Computed values

We ran HSE06-D3(BJ)//r2SCAN+rVV10 on the reaction [C2H3O2]* + Ru(chd)(CO)3 → [C2H3O2]Ru(chd)(CO)2* + CO (Ru(chd)(CO)3 = tricarbonyl(1,3-cyclohexadiene)ruthenium) at a full inhibitor layer of acetic acid (bound by AcOH + OH* → C2H3O2* + H2O; 3.4 per nm²) on a-SiO2 (4.1 OH/nm²) (1.45 nm² surface unit cell) (remark: not checked against measurements; from a constrained structure, not a true saddle; one patch of a glass that a learned potential made; the slab has a lower form) and found that its transition-state energy relative to the separated reactants is 1.08 eV and its reaction barrier from the adsorbed state is 1.83 eV.